Calculated properties

According to PBEsol on HSE06 geometries, an Al–Cl defect pair (AlSi–ClC) in 4H-SiC (P63mc) (4H polytype, charge +1, spin 1/2, on the hexagonal site of C and the hexagonal site of Si, about Cs symmetry, nucleus: Si with 3 C at 1.83 Å, 1 Cl at 2.48 Å and 3 Si at 2.62 to 2.64 Å, with the most spin) has a ∫(ρ↑ − ρ↓) dV over the atom's Voronoi cell of 0.240 electrons.

At the PBEsol on HSE06 geometries level, Ag incorporated on the Hf sublattice (AgHf) in m-HfO2 (charge +2, spin 1/2, about C1 symmetry, nucleus: Hf with 7 O at 2.02 to 2.24 Å, 2.15 Å from the atom with the most spin) shows a ∫(ρ↑ − ρ↓) dV over the atom's Voronoi cell of -0.008 electrons.

At the PBEsol on HSE06 geometries level, Te on Si's site next to Te on Si's site in diamond cubic Si (Fd-3m) (charge +1, spin 1/2, about C3v symmetry, nucleus: Te with 3 Si at 2.56 to 2.57 Å, part of the defect, 2.56 Å from the atom with the most spin) (remark: probably depends on the cell's size) shows a ∫(ρ↑ − ρ↓) dV over the atom's Voronoi cell of 0.030 electrons.